Computed values

Q: What does r²SCAN give for VW2Cr (P4/mmm)?
A: The 450 nm reflectance is 56 %, the 550 nm reflectance is 56 %, the 633 nm reflectance is 55 % and the 650 nm reflectance is 55 %.

Q: What does r²SCAN give for Mg2Ag8Ga (C2/m)?
A: The 450 nm reflectance is 68 %, the 550 nm reflectance is 74 %, the 633 nm reflectance is 84 % and the 650 nm reflectance is 85 %.

Task: estimate the r²SCAN result for NbVMn2 (P4/mmm).
Answer: 450 nm reflectance 49 %, 550 nm reflectance 47 %, 633 nm reflectance 48 % and 650 nm reflectance 48 %

Q: What does r²SCAN give for Ca2Cu4Si3P (P4mm)?
A: The 450 nm reflectance is 40 %, the 550 nm reflectance is 38 %, the 633 nm reflectance is 40 % and the 650 nm reflectance is 39 %.

Task: estimate the r²SCAN result for LuNiSn4 (Cmmm).
Answer: 450 nm reflectance 57 %, 550 nm reflectance 61 %, 633 nm reflectance 64 % and 650 nm reflectance 65 %

Task: estimate the r2SCAN+rVV10 result for SnTe2 (tin ditelluride) (R-3m).
Answer: 450 nm reflectance 31 %, 550 nm reflectance 45 %, 633 nm reflectance 48 % and 650 nm reflectance 49 %

Q: What does r²SCAN give for VMoCoPt (Pmmm)?
A: The 450 nm reflectance is 63 %, the 550 nm reflectance is 62 %, the 633 nm reflectance is 62 % and the 650 nm reflectance is 63 %.

Task: estimate the r²SCAN result for NbVW (Imma).
Answer: 450 nm reflectance 62 %, 550 nm reflectance 61 %, 633 nm reflectance 61 % and 650 nm reflectance 61 %

Q: What does r²SCAN give for TaNbCrMn (F-43m)?
A: The 450 nm reflectance is 60 %, the 550 nm reflectance is 57 %, the 633 nm reflectance is 56 % and the 650 nm reflectance is 56 %.

Q: What does r²SCAN give for Y6AlS4 (Cmcm)?
A: The 450 nm reflectance is 36 %, the 550 nm reflectance is 51 %, the 633 nm reflectance is 56 % and the 650 nm reflectance is 57 %.

Q: What does r2SCAN+rVV10 give for Sn2Bi2Po5 (P-3m1)?
A: The 450 nm reflectance is 82 %, the 550 nm reflectance is 81 %, the 633 nm reflectance is 79 % and the 650 nm reflectance is 78 %.

Task: estimate the r²SCAN result for La3Zn7Ga4 (C2/m).
Answer: 450 nm reflectance 59 %, 550 nm reflectance 63 %, 633 nm reflectance 63 % and 650 nm reflectance 63 %

Task: estimate the r²SCAN result for ordered CaPtIn0.5Ga1.5 (Cm).
Answer: 450 nm reflectance 51 %, 550 nm reflectance 51 %, 633 nm reflectance 55 % and 650 nm reflectance 56 %

Q: What does r²SCAN give for La4Cu2O (I4/mmm)?
A: The 450 nm reflectance is 49 %, the 550 nm reflectance is 56 %, the 633 nm reflectance is 56 % and the 650 nm reflectance is 56 %.

Q: What does r²SCAN give for Ti2Pd2Au (Cmcm)?
A: The 450 nm reflectance is 47 %, the 550 nm reflectance is 48 %, the 633 nm reflectance is 49 % and the 650 nm reflectance is 49 %.

Task: estimate the r²SCAN result for ZrRu4Ga3 (R-3m).
Answer: 450 nm reflectance 46 %, 550 nm reflectance 48 %, 633 nm reflectance 46 % and 650 nm reflectance 46 %

Q: What does r²SCAN give for Ca6Zn5Sn (Immm)?
A: The 450 nm reflectance is 55 %, the 550 nm reflectance is 57 %, the 633 nm reflectance is 55 % and the 650 nm reflectance is 56 %.

Task: estimate the r²SCAN result for Pd5P2 (C2/c).
Answer: 450 nm reflectance 41 %, 550 nm reflectance 51 %, 633 nm reflectance 55 % and 650 nm reflectance 55 %

Q: What does r²SCAN give for Sr2NiRhZn6 (Fm-3m)?
A: The 450 nm reflectance is 47 %, the 550 nm reflectance is 36 %, the 633 nm reflectance is 37 % and the 650 nm reflectance is 38 %.

Q: What does r2SCAN+rVV10 give for Ca2PdSb2 (C2/m)?
A: The 450 nm reflectance is 43 %, the 550 nm reflectance is 38 %, the 633 nm reflectance is 39 % and the 650 nm reflectance is 39 %.

Q: What does r²SCAN give for Sr2Ag7In (P-4m2)?
A: The 450 nm reflectance is 73 %, the 550 nm reflectance is 74 %, the 633 nm reflectance is 79 % and the 650 nm reflectance is 80 %.

Q: What does r²SCAN give for La2In3Sn3 (Pmmm)?
A: The 450 nm reflectance is 64 %, the 550 nm reflectance is 70 %, the 633 nm reflectance is 72 % and the 650 nm reflectance is 72 %.

Q: What does r²SCAN give for Y3ScCSb2 (Immm)?
A: The 450 nm reflectance is 39 %, the 550 nm reflectance is 32 %, the 633 nm reflectance is 29 % and the 650 nm reflectance is 29 %.

Task: estimate the r²SCAN result for TiMo5Ga2 (P-4m2).
Answer: 450 nm reflectance 59 %, 550 nm reflectance 57 %, 633 nm reflectance 57 % and 650 nm reflectance 58 %